Q: What does HSE06 hybrid DFT give for interstitial Ru in h-BN [P63/mmc] (with the pure elements as reservoirs) (remark: a lower state may be missing; a hybrid suits this metal reservoir poorly; not checked against measurements)?
A: The formation energy in the -2 charge state with the Fermi level at the valence band maximum is 14.30 eV.

Q: What does DD-PBE0 on HSE06 geometries give for the H_i–V_Ga pair in gallium arsenide (charge -1, spin 1/2, about Cs symmetry, nucleus: H with 1 As at 1.51 Å, part of the defect, 2.86 Å from the atom with the most spin) (remark: probably depends on the cell's size)?
A: The isotropic component of the ¹H hyperfine tensor is -0.38 MHz, the ¹H anisotropic hyperfine constant b (A∥ = a + 2b) is -1.14 MHz and the atomic spin population (Voronoi partitioning) is 0.014 electrons.

Q: What does HSE06 (partly with r²SCAN force constants) + T-matrix and Boltzmann transport give for the Cl_P defect in zincblende boron phosphide [F-43m] (charge state +2, free-carrier scattering neglected, defect concentration 1 × 10²⁰ cm⁻³) (remark: the same calculation in r2SCAN missed its lab check on dopants that give free carriers; from a small supercell, whose images affect the defect strongly)?
A: The lattice thermal conductivity at 300 K with a boundary scattering length of 20 nm is 28.1 W/m·K, the lattice thermal conductivity at 300 K with a boundary scattering length of 100 nm is 63.1 W/m·K and the lattice thermal conductivity at 300 K with a boundary scattering length of 1000 nm is 104 W/m·K.

Q: What does r²SCAN+rVV10 give for the reaction OH(surface) + HF(g) → F(surface) + H2O(g) on hydroxylated monoclinic HfO2 (-111) slab, 2.3 terminal OH and 2.3 bridging OH per nm², 0.8 OH per nm² replaced by F (cell area 1.31 nm²) (remark: not checked against measurements)?
A: The cumulative average reaction energy up to this coverage, starting from zero is -0.60 eV.

Task: estimate the DFT-LDA result for In and Y co-doped wurtzite AlN (12.5% and 12.5% of cation sites, respectively) (cell and ions relaxed to zero stress, single Al36In6Y6N48 SQS cell) (remark: the same calculation in r2SCAN+rVV10 missed its lab check).
Answer: high-frequency dielectric constant perpendicular to the c axis 5.24 and ε∞,∥ 5.44

Q: What does transition-state theory on HSE06-D3(BJ)//r²SCAN+rVV10 give for the reaction MoO2Br2 → MoO2Br2(HO)* (in which the surface's Si-O bond parts, with what it took from the surface in brackets) on β-phase Si3N4(0001) covered by 6.0 OH and 6.0 NH per nm² (surface cell area 1.50 nm², p = 10 Pa) (remark: r2SCAN+rVV10 missed its lab check on sticking probabilities; the product can fall back, so it assumes a further step that takes 1 s; the slab has a lower form; with estimated vibrations)?
A: The log10(r_net / s⁻¹) per site at 150 °C, competing reactions neglected is -8.8, the log10(r_net / s⁻¹) per site at 250 °C, competing reactions neglected is -7.4, the log10(r_net / s⁻¹) per site at 350 °C, competing reactions neglected is -8.0 and the log10(r_net / s⁻¹) per site at 450 °C, competing reactions neglected is -8.7.

Task: estimate the CCSD(T)//ωB97X-D3(BJ) result for gas-phase HCl activation by Ir(CH2CHCH2)(CO)3 through oxidative addition to yield IrH(CH2CHCH2)Cl(CO)3 (remark: the same calculation in ωB97M-V missed its lab check on activation energies; its basis overbinds saddles with such heavy atoms, so the barrier is probably too low).
Answer: ΔH‡(298 K) relative to separated reactants on the singlet surface 102.6 kJ mol⁻¹

Task: estimate the r2SCAN meta-GGA result for a Ga atom (neighbours O at 1.81, 1.81 and 1.92 Å; nearest metal Zn at 2.55 Å; 3.02 Å from the defect) with the most spin in its sphere at an O vacancy holding one H (charge 0; as H on metal; the missing O was bonded to 2 Ga and 1 Zn; nearest metals Zn at 1.6 Å, Ga at 1.8 Å, Zn at 3.0 Å, Ga at 3.0 Å and Zn at 3.4 Å) in a-Ga-Zn-O (cation ratio Ga:Zn = 1:2) (remark: a learned potential made the glass; this form is never the stable one in HSE06).
Answer: s-orbital spin population in the atom's PAW sphere 0.056 electrons, p-projected spin density integrated over the atomic PAW sphere 0.097 electrons and d spin density integrated over the atom's PAW sphere 0.019 electrons

Q: What does DFT-LDA give for monoclinic (P21/c) ZrO2 with Ca on 3.12% of the cation sites and compensating vacancies on 1.56% of the O sites (clamped to the polar phase's (001) plane at 0% biaxial strain, in its own lowest orientation, one quasi-random Zr31CaO63 cell) (remark: not checked against measurements)?
A: The energy referenced to the polar Pca21 film is -28.7 meV per formula unit.

Task: estimate the r2SCAN meta-GGA result for an O atom (bonded to 3 In and 1 Zn; 3.59 Å from the defect) at interstitial H (charge -1; as a hydroxyl; nearest metals Zn at 2.4 Å, Zn at 2.5 Å, In at 2.5 Å, In at 2.6 Å and In at 2.7 Å) in a-In-Zn-O (cation ratio In:Zn = 1:1) (remark: not checked against measurements; a learned potential made the glass; it may ionize in a larger cell; metals trap two of the electrons, and in HSE06 such forms are almost never as stable as charge +1; includes a lasting rearrangement of the glass; without the cell's charged background, about 0.2 eV higher per unit of positive charge; with the core hole its sign may differ).
Answer: ΔEB(O 1s, initial state) with respect to the pristine-film O average -0.15 eV and initial-state ΔBE(O 1s) vs. the same atom without the defect -0.13 eV

Task: estimate the r²SCAN-D4//ωB97X-D3(BJ) result for dissociative electron ionisation of an isolated RuH(PF3)4 molecule giving neutral Ru(PF3)4, H⁺ and 2 outgoing electrons (remark: not checked against measurements).
Answer: thermodynamic energy threshold E_thr at 0 K 16.39 eV

Task: estimate the r2SCAN meta-GGA result for a Zn atom (bonded to 4 O; 3.20 Å from the defect) at an O vacancy holding two H (charge 0; as two H on metals; the missing O was bonded to 2 In and 1 Ga; nearest metals Ga at 1.8 Å, In at 2.1 Å, In at 2.4 Å, Ga at 3.4 Å and Zn at 3.5 Å) in amorphous In-Ga-Zn oxide (In:Ga:Zn = 3:1:2) (remark: such values missed their lab check; a learned potential made the glass).
Answer: ⁶⁷Zn quadrupole coupling C_Q (eQV_zz/h) 19.8 MHz and quadrupolar asymmetry parameter ηQ 0.62

Q: What does r²SCAN+rVV10 give for hydroxylated bixbyite Y2O3 (111) slab, 3.1 bridging OH per nm², 2.1 OH per nm² replaced by Cl (cell area 1.94 nm²)?
A: The VBM of the upper half of the slab vs. vacuum is -6.39 eV and the CBM of the slab's upper half vs. vacuum is -1.88 eV.

Task: estimate the r²SCAN+rVV10 result for one H2O molecule in amorphous silicon oxycarbide with 9% C and no H (modelled as Si42C10O64) (at one cell's bottleneck, in a ring of 7 Si, 2 C and 5 O atoms, centred 1.54 Å from the nearest atom of the undisturbed glass, closest contact H to O 1.69 Å, at the transition state) (remark: the glass is a bond-switching model; for the intact gas, which may also react with the glass).
Answer: net Bader charge on the molecule -0.01 e, maximum bond length in the molecule 0.977 Å, maximum host-atom displacement 0.95 Å and ΔE_strain of the amorphous host 1.21 eV

Q: What does PW6B95-D3(BJ)//ωB97X-D3(BJ) give for the post-reaction complex of the ligand exchange HfCl4 + Al(C2H5)3 → Hf(C2H5)Cl3 + Al(C2H5)2Cl in the gas phase (total electron spin 0) (remark: not checked against measurements)?
A: The ΔH(298 K) relative to separated reactants is -91.8 kJ mol⁻¹.

Q: What does r²SCAN + Boltzmann transport with electron-phonon scattering give for NiAs-type scandium monotelluride (remark: this method missed its lab check; without dispersion, so weakly bound layers or chains may lie too far apart)?
A: The electron-phonon resistivity at 295 K along [100] is 61.9 μΩ-cm, the ρc(295 K), phonon-limited is 27.6 μΩ-cm, the 295 K lattice-scattering resistivity ρph (harmonic mean over the three principal axes) is 43.8 μΩ-cm and the electron mean free path at 295 K, ρλ/ρph is 4.53 nm.

Q: What does HSE06 on r²SCAN geometries give for carbon [Fd-3m] (shear plane (001), shear direction [110], remaining stresses zero) (remark: past the first instability in r2SCAN; on a coarse k-mesh that may miss the band edges)?
A: The band gap at the r2SCAN maximum stress is 1.69 eV.

Task: estimate the r²SCAN+rVV10 result for an antiparallel bilayer of InSe with its upper layer shifted 7/12 of the cell's long diagonal from AbbA AccA stacking (sites lettered from the bottom, anions in capitals, AbbA BaaB is at 1/3) (remark: not checked against measurements).
Answer: energy relative to AbbA BaaB stacking 11.52 meV per unit cell and interlayer distance between facing atomic planes 3.190 Å

Task: estimate the LAK ΔSCF on r²SCAN geometries result for the O atom (of those within 4 Å) whose 1s level changes most at an O vacancy holding one H (charge +1) in non-crystalline In–Ga–Zn oxide with [In]:[Ga]:[Zn] = 2:3:1 (remark: not checked against measurements; a learned potential made the glass; some sites include a lasting rearrangement of the glass).
Answer: 1-sigma scatter of the oxygen 1s core-electron binding energy shift (ΔCEBE) across 6 sites 0.35 eV

Task: estimate the r²SCAN on HSE06 geometries result for O on C's site next to P on Si's site in 4H-SiC [P63mc] (4H polytype, charge +2, spin 1/2, on the hexagonal site of C and the quasi-cubic site of Si, about Cs symmetry, nucleus: Si with 4 C at 1.86 to 1.91 Å, 2.9 Å from the atom with the most spin, mean of 2 alike) (remark: the isotropic part lacks core polarization).
Answer: isotropic ²⁹Si hyperfine parameter A_iso -41.4 MHz and anisotropic ²⁹Si hyperfine constant b (A∥ = a + 2b) -4.20 MHz

Task: estimate the harmonic transition-state theory on RPBE//rev-vdW-DF2 result for the reaction SiHOCH(CH2N(CH3)2)(CH3)* → SiOCH(CH2N(CH3)2)(CH3)* + H* on Cu(111) (remark: a lower path, on which other bonds change too, may exist).
Answer: log10 of the forward rate constant in s⁻¹ at 200 °C 8.6, log10 of the forward rate constant in s⁻¹ at 300 °C 9.4, log10 of the forward rate constant in s⁻¹ at 400 °C 10.0 and log10 of the reverse reaction rate per site in s⁻¹ at unit coverages and 300 °C 10.3

Task: estimate the LAK on r²SCAN geometries result for F-43m InAs with [Si_As] = 1.1×10²¹ cm⁻³ (6.25% of As sites) (without spin-orbit coupling, r2SCAN+rVV10 cell size and shape kept as before doping, periodically spaced neutral dopants) (remark: not checked against measurements).
Answer: computed intrinsic band gap of the host material 0.589 eV

Q: What does r²SCAN+rVV10+SOC give for Ge on Se's site in free-standing monolayer 2H-MoSe2 (remark: such values missed their lab check)?
A: The double acceptor level (-1/-2) above Ev is 1.84 eV, the double acceptor level (-1/-2) below Ec is -0.38 eV and the CTL (-1/-2) w.r.t. vacuum is -3.64 eV.

Q: What does ωB97X-D3(BJ) give for gaseous IrCp(PH3) (name: (cyclopentadienyl)(phosphine)iridium)?
A: The zero point energy (ZPE) is 3.067 eV.